Benchmark for HoNi4Au (F-43m)

Lattice constant a. Calculations give 6.854 Å with GGA-PBEsol. Experiment gives 6.999 Å (MgSnCu4 type, X-ray powder diffraction) and 7.034 Å (MgSnCu4 type, X-ray diffraction).